{"compound": "clean GaP(110) with adsorbed O₃", "system": "coverage 0.80 per nm², reacted: split into O (on Ga and P), PO (with P from the surface, on Ga) and O (on Ga), 2 O-O bonds opened", "method": "rev-vdW-DF2//r2SCAN+rVV10", "remark": "the same calculation in r2SCAN+rVV10 missed its lab check", "reaction energy for chemisorption from the gas, with reaction at the surface (negative = exothermic) [eV]": -10.27}
{"compound": "diffusion of the pair of substitutional O and a vacancy on N sites along the Σ17 (410)[001] symmetric tilt grain boundary in rock-salt TiN", "method": "DFT-r2SCAN", "remark": "not checked against measurements", "defect segregation energy with respect to bulk TiN (negative = bound) [eV]": -0.28}
{"compound": "rutile GeO₂", "system": "As dopant on a Ge site (As_Ge), total magnetic moment 1 μB for q = 0 and 0 μB for q = -1", "method": "DD-r2SCAN", "remark": "one charge is never the lowest (negative U)", "configuration coordinate displacement ΔQ for the 0/-1 transition [amu^½ Å]": 1.35, "maximum atomic displacement between charge states 0 and -1 [Å]": 0.12}
{"compound": "initially adsorbate-free hexagonal La₂O₃(0001) bearing 1.7 adsorbed HF per nm²", "system": "A = 1.20 nm² per surface cell", "method": "HSE06//r2SCAN+rVV10", "remark": "a rebuilt layer, which a real surface needn't reach", "vacuum potential energy step change from the unmodified surface, relative to the deep-slab potential [eV]": -0.06}
{"compound": "wurtzite GaN", "space_group": "P63mc", "system": "B on Ga's site next to Be on Ga's site, charge 0, Cs symmetry, local vibrational mode: the 2nd highest of 11, shared by the defect's Be and B", "method": "HSE06 at r2SCAN's lattice", "harmonic frequency [cm⁻¹]": 805}
{"compound": "alpha-quartz SiO₂", "space_group": "P3₂21, No. 154", "system": "defect pair of a Ge dopant on a Si site and a missing O atom (Ge_Si–V_O), total magnetic moment 1 μB for q = -1 and 0 μB for q = -2", "method": "HISS", "remark": "the same atoms are lower as another defect; such values missed their lab check", "E(q = -1, Req of q = -2) − E(q = -1, Req of q = -1) [eV]": 1.54, "Huang-Rhys parameter for charge state -1, from the relaxed geometry of charge state -2": 58, "effective phonon energy at charge -1, -1/-2 configuration coordinate [meV]": 22, "E(q = -2, Req of q = -1) − E(q = -2, Req of q = -2) [eV]": 1.61, "Huang-Rhys parameter for charge state -2, from the relaxed geometry of charge state -1": 55, "effective phonon energy at charge -2, -1/-2 configuration coordinate [meV]": 25}
{"compound": "aqueous cleavage of the Si-O bond of Si(OSiH3)2(CH3)-OSiH3 (a cluster model of a low-k organosilicate) by water (helped by acetic acid)", "system": "1 M etchant, 3 more waters treated explicitly, associative channel", "method": "LC-ωPBE-D3(BJ)/SMD//B3LYP-D4", "remark": "this method missed its lab check", "largest free energy barrier at 25 °C measured from the reactants or any preceding minimum [kJ/mol]": 91.7, "decadic logarithm of the Eyring–Polanyi rate per bond in s⁻¹ at 25 °C with etchant at 1 mol dm⁻³": -3.3}
{"compound": "SiH₃N(CH₃)₂ on δ-Ni₂Si(100) in the b < a < c setting, Ni-terminated, precovered with Cl (5.7 nm⁻²)", "system": "lateral cell area: 1.05 nm²", "method": "rev-vdW-DF2", "remark": "this method missed its lab check on clean surfaces; the layer rearranges into a higher form than its reference, and a lower one may exist; it may split as it lands", "adsorption energy ΔE_ads (exothermic negative) [eV]": -1.71}
{"compound": "Ga-Zn-O in the amorphous phase (Ga:Zn at. ratio 5:1)", "system": "O atom (bonded to 3 Ga; 3.02 Å from the defect) (the higher in coupling of 2 such) at an O vacancy with one H 2.0 Å away (charge -1; as H on metal; the missing O was bonded to 3 Ga; the metals nearest to the vacant site are Ga at 1.2 Å, Ga at 1.5 Å, Ga at 2.9 Å, Ga at 3.3 Å and Ga at 3.5 Å)", "method": "LAK on r2SCAN geometries", "remark": "such values missed their lab check; a learned potential made the glass; metals trap two of the electrons; includes a lasting rearrangement of the glass", "electric quadrupole coupling constant C_Q of the O-17 nucleus [MHz]": 5.78}
{"compound": "MgO", "space_group": "Fm-3m", "system": "S on O's site, charge +3, spin 1/2, about C1 symmetry, nucleus: O with 6 Mg at 2.07 to 2.14 Å, 5.51 Å from the atom with the most spin", "method": "DFT-HSE06", "remark": "this charge is never the stable one", "isotropic hyperfine parameter a for ¹⁷O [MHz]": -1.88, "anisotropic ¹⁷O hyperfine coupling constant b (A∥ = a + 2b) [MHz]": -3.92, "¹⁷O quadrupolar coupling constant CQ [MHz]": -0.64, "EFG asymmetry (Vxx − Vyy)/Vzz": 0.50, "spin density integrated over the atom's Voronoi cell [electrons]": 0.022, "PAW-sphere p spin population of the atom [electrons]": 0.020}
{"compound": "the aqueous cleavage of the Si-C bond of Si(OH)3-CH3 (a cluster model of a low-k organosilicate) by F⁻", "system": "no further explicit waters, etchant at 1 mol/L, associative path", "method": "DLPNO-CCSD(T)/CBS//B3LYP-D4 plus ωB97M-V/SMD solvation", "remark": "this method missed its lab check; B3LYP-D4 and ωB97M-V disagree, so the saddle may be misplaced; with so few waters the barrier may be far off", "largest free energy barrier at 25 °C measured from the reactants or any preceding minimum [kJ/mol]": 109.9, "decadic logarithm of the Eyring–Polanyi rate per bond in s⁻¹ at 25 °C with etchant at 1 mol dm⁻³": -6.5}
{"compound": "clean monoclinic HfO₂(001) surface", "system": "Ti atom (bonded to 4 Cl, and to O of the surface) of intact adsorbed TiCl4, adsorbate coverage of 0.95 per nm²", "method": "r2SCAN+rVV10", "remark": "the surface is metastable, as it has a lower form; at best metastable, as a reacted form is lower", "shortest Ti–Cl bond length [Å]": 2.20, "longest Ti–Cl bond length [Å]": 2.51, "adsorbate–substrate bond distance d(Ti–O) [Å]": 1.75, "height h above the top non-H atom of the adsorbate-free slab [Å]": 1.5}
{"compound": "the aqueous cleavage of the Si-N bond of Si(NH2)3-NH2 (a cluster model of silicon nitride) by water (helped by H3PO4)", "system": "3 further explicit waters, etchant at 1 mol/L, associative path", "method": "ωB97M-V/SMD//B3LYP-D4", "remark": "this method missed its lab check", "ΔG_IM4 relative to the sum of the isolated reactants (adduct, T = 25 °C) [kJ/mol]": -70.6, "relative Gibbs energy of TS4 (Si-N bond breaking, 25 °C, separated reactants set to zero) [kJ/mol]": -33.9}
{"compound": "solid Fe(C7H6N)(C5H5) (C7H6N has SMILES N#CC[c-]1cccc1)", "system": "molecular solid, space group: P21/c, formula units per primitive cell: 4", "method": "r2SCAN-D4//rev-vdW-DF2", "remark": "the same calculation in rev-vdW-DF2 missed its lab check on differences between like compounds; melting and decomposition are ignored; this method overstates metal-organics' vapor pressures, on average over tenfold", "decimal logarithm of the saturated vapour pressure in Pa at 25 °C": -0.1, "decimal logarithm of the saturated vapour pressure in Pa at 50 °C": 1.1, "decimal logarithm of the saturated vapour pressure in Pa at 100 °C": 3.1, "decimal logarithm of the saturated vapour pressure in Pa at 150 °C": 4.6, "sublimation point at 1 Torr [K]": 347}
{"compound": "gaseous B(SiH3)3", "system": "name: tris(silyl)borane", "method": "binary-encounter-Bethe (BEB) theory on G0W0 levels//ωB97X-D3(BJ)", "remark": "this method missed its lab check", "maximum total ionisation cross section by electron impact [Å²]": 16.4}
{"compound": "amorphous La₂Si₂O₇ network", "system": "reaction La-O + H2S → La-SH + H-O of one molecule with one La-O bond, reaction at one typical 2.43 Å bond, where the attacked La has 6 O ligands and the departing O binds 1 Si and 2 La at 116° and 136° to that bond", "method": "PBE0-D3(BJ) on r2SCAN+rVV10 geometries", "remark": "a learned potential made the glass; the attacked bond doesn't fully break", "calculated Γ-point band gap of the product supercell [eV]": 5.98}
{"compound": "reaction 5 Mo(N(CH3)2)4(g) + Si3H8(g) → Mo5Si3(s) + 14 HN(CH3)2(g) + 6 CH3NCH2(g)", "method": "rev-vdW-DF2", "remark": "this method missed its lab check, putting depositions too far uphill", "reaction energy from total electronic energies [eV]": -4.70, "free energy change of the reaction at 200 °C, 1 bar of each gas [eV]": -14.55, "free energy change of the reaction at 300 °C, 1 bar of each gas [eV]": -16.63, "free energy change of the reaction at 400 °C, 1 bar of each gas [eV]": -18.67}
{"compound": "dissociation of [TeO(C₆H₄O₂)(OH)₃]⁻ into [TeO₂(C₆H₄O₂)(OH)₂]²⁻ and H⁺ in water", "system": "ligand, in any protonation state: catecholate", "method": "ωB97M-V/SMD//B3LYP-D4 with 12 explicit outer waters", "remark": "this method missed its lab check; the method's mean absolute error on like measurements is 1.6 log units", "pK_a at 25 °C": 9.7, "standard-state reaction Gibbs free energy (25 °C) [kJ/mol]": 55.1}
{"compound": "amorphous In-Zn oxide (In:Zn = 1:2)", "system": "O atom (neighbours Zn at 2.00 Å (which has 4 O), In at 2.12 Å (5 O), In at 2.17 Å (5 O), In at 2.42 Å (6 O); 2.68 Å from the defect) at an O vacancy (charge +2; the missing O was bonded to 2 In and 2 Zn; nearest metals Zn at 2.2 Å, Zn at 2.7 Å, In at 2.8 Å, In at 3.0 Å and Zn at 3.1 Å), 1 eV broadening, energy scale calibrated to ZnO's measured peak", "method": "r2SCAN with half a core hole", "remark": "such values missed their lab check; a learned potential made the glass", "O K-edge onset energy (σ = 0.25 Mb) [eV]": 530.89, "spectral centroid Ec of the oxygen K-edge absorption in the range 528 to 548 eV [eV]": 538.49, "energy position of peak 1 of 3 in the O K-edge X-ray absorption near-edge structure [eV]": 532.6, "O K-edge absorption peak energy (2nd of 3 peaks) [eV]": 535.3, "O K-edge XAS peak energy E_peak (3rd of 3) [eV]": 540.3}
{"compound": "HfZrO₄", "space_group": "Pc, No. 7", "system": "defect pair of an Al dopant on a Hf site and a Ta dopant on a Hf site (Al_Hf–Ta_Hf), polar orthorhombic phase, Hf and Zr in alternate (001) planes, charge -1, spin 1/2, about C1 symmetry, nucleus: Zr with 7 O at 2.08 to 2.29 Å, 3.39 Å from the atom with the most spin", "method": "PBEsol on HSE06 geometries", "remark": "hardly checked against measurements for such a metal; the isotropic part is numerically unsure by about 3 MHz; the isotropic part lacks core polarization", "⁹¹Zr Fermi contact term A_iso [MHz]": -2.89}
{"compound": "4H-SiC", "space_group": "P6₃mc, No. 186", "system": "defect pair of a N dopant on a C site and interstitial N (N_C–Nᵢ), 4H polytype, charge +1, Cs symmetry, local vibrational mode: the 4th highest of 5, in a phonon gap", "method": "DFT-r2SCAN", "kinetic energy fraction of the mode localized on a Si neighbor at 1.72 Å from the defect N": 0.14, "kinetic energy fraction of the mode localized on a Si neighbor at 1.67 Å from the defect N": 0.14, "mode localization (kinetic energy fraction) on the defect's N atom closest to C": 0.14, "kinetic energy fraction of the mode localized on a C neighbor at 1.39 Å from the defect N": 0.10, "mode localization (kinetic energy fraction) on the defect's N atom closest to Si": 0.05, "fractional contribution of a nearby silicon atom to the kinetic energy of the mode (greater of 2 such contributions)": 0.05}
{"compound": "Hf(HCl)CpNCl adsorbed on Hf/N-terminated HfN(100)", "method": "rev-vdW-DF2", "remark": "this method missed its lab check; some starts fell apart, so it may be short-lived", "E_form (ref. Hf(s), CH₄(g), HCl(g), NH₃(g), H₂(g)) [eV]": 0.95}
{"compound": "amorphous phase of In-Ga-Zn-O with 1:2:1 cation stoichiometry", "system": "O atom (bonded to 3 In and 1 Ga at 2.07 to 2.19 Å), quenched, defect-free, sample ID 7", "method": "r2SCAN with semicore states", "remark": "such values missed their lab check; a learned potential made the glass", "electric quadrupole coupling constant C_Q of the O-17 nucleus [MHz]": 2.28}
{"compound": "cubic diamond (C)", "system": "Cr at a substitutional site (Cr_C), most stable geometry for each charge state", "method": "DD-r2SCAN", "lowest principal value of the elastic dipole tensor for q = -1, EF = E_VBM (positive = expansive) [eV]": 27.7, "middle eigenvalue of the elastic dipole tensor, charge state -1, EF at the valence band maximum (positive for lattice expansion) [eV]": 27.7, "P_max(q = -1, EF = E_VBM), largest eigenvalue of the elastic dipole tensor (positive = expansion) [eV]": 34.2}